Simulation summary

crystal & case & method & remark & reaction threshold energy from thermochemistry at 0 K [eV] \\
\hline
gas-phase dissociative electron attachment e⁻ + RhCp(py) → Rh(py)⁻ (rearranged) + Cp & py: pyridine & r2SCAN-D4//ωB97X-D3(BJ) & not checked against measurements & 2.99 \\
the gas-phase dissociative ionization e⁻ + ZnCp → Zn⁺ + Cp + 2 e⁻ & - & PBE0-D3(BJ)//ωB97X-D3(BJ) & not checked against measurements & 10.01 \\
gas-phase dissociative electron attachment e⁻ + EtCpH → C5H5⁻ (SMILES [C]1=CC=CC1) + C2H5 & parent molecule: 1-ethylcyclopentadiene & B2GP-PLYP-D3(BJ)//ωB97X-D3(BJ) & not checked against measurements & 3.29 \\
the gas-phase dissociative ionization e⁻ + W(CO)5(OH2) → W(CO)4(OH2)⁺ + CO + 2 e⁻ & - & B2GP-PLYP-D3(BJ)//ωB97X-D3(BJ) & not checked against measurements & 9.33 \\
dissociative electron capture by gaseous NbF$_{5}$(CO) to give NbF$_{4}$(CO) + F⁻ & - & ωB97M-V//ωB97X-D3(BJ) & not checked against measurements & 1.85 \\
gas-phase dissociative electron attachment e⁻ + BH2Ph → BH2 + Ph⁻ & - & B2GP-PLYP-D3(BJ)//ωB97X-D3(BJ) & not checked against measurements & 4.06 \\
dissociative electron capture by gaseous TeHI to give TeH + I⁻ & - & ωB97M-V//ωB97X-D3(BJ) & not checked against measurements & -1.47 \\
ion-pair production in the gas phase (e + SiBrI$_{2}$ → SiI$_{2}$⁺ + Br⁻ + e) & - & B2GP-PLYP-D3(BJ)//ωB97X-D3(BJ) & not checked against measurements & 7.66 \\
dissociative electron ionisation of an isolated C$_{2}$F$_{5}$COF molecule into C$_{2}$F$_{5}$⁺, neutral FCO and 2 outgoing electrons & parent molecule: pentafluoropropionyl fluoride & r2SCAN-D4//ωB97X-D3(BJ) & - & 12.72 \\
process SiF(OSiH$_{3}$)(g) + e⁻ → SiF(g) + SiH$_{3}$O⁺(g, rearranged) + 2e⁻ & - & B2GP-PLYP-D3(BJ)//ωB97X-D3(BJ) & not checked against measurements & 11.82 \\
the gas-phase dissociative electron attachment e⁻ + FeF2(CO) → FeF2⁻ + CO & - & B2GP-PLYP-D3(BJ)//ωB97X-D3(BJ) & not checked against measurements; spin-contaminated & -0.80 \\
gas-phase dissociative ionization e⁻ + InMe(nBu) → InMe⁺ + nBu + 2 e⁻ & - & PBE0-D3(BJ)//ωB97X-D3(BJ) & not checked against measurements & 8.21 \\